Computed values

## orthorhombic CsCo4GaSe6 (cesium cobalt gallium selenide) (F222)
r²SCAN results
energy of formation: -0.51 eV per atom

## Pr2ScNbAs2 (P-4m2)
r²SCAN results
remark: 4f levels left out
theoretical band gap: 0.00 eV

## triclinic Li3Co2(PO4)(P2O7) (P1)
r²SCAN+U results
energy of formation: -2.31 eV per atom

## hexagonal Ca-Y-Ni compound Ca3Y2Ni2 (P-6m2)
r²SCAN results
largest atomic moment: 0.34 μB
magnetisation: 0.00 T
size of the spin polarisation at Fermi level: 9 %
lead of parallel spins over the best other order: -10 meV per magnetic atom